{"compound": "O-vacancy defect in a-InGaZnO4 cooled at 3 K ps⁻¹", "system": "168-atom supercell, sample 2", "method": "r2SCAN + transition-state theory", "remark": "a learned potential made the glass; not checked against measurements; corrected for the glass's own relaxation", "log10 defect diffusivity (cm²/s), 100 °C, EF at conduction band minimum, trapping at q = 0": -18.0, "log10 defect diffusivity (cm²/s), 200 °C, EF at conduction band minimum, trapping at q = 0": -14.2, "log10 defect diffusivity (cm²/s), 300 °C, EF at conduction band minimum, trapping at q = 0": -11.8, "log10 defect diffusivity (cm²/s), 400 °C, EF at conduction band minimum, trapping at q = 0": -10.0}
{"compound": "oxygen vacancy in amorphous In–Ga–Zn–O (In:Ga:Zn = 5:1:6)", "system": "162-atom supercell, sample 2", "method": "r2SCAN + transition-state theory", "remark": "a learned potential made the glass; not checked against measurements; corrected for the glass's own relaxation", "log D (base 10, D in cm²/s) for the +2 charge state at 100 °C": -19.0, "log D (base 10, D in cm²/s) for the +2 charge state at 200 °C": -15.0, "log D (base 10, D in cm²/s) for the +2 charge state at 300 °C": -12.5, "log D (base 10, D in cm²/s) for the +2 charge state at 400 °C": -10.6}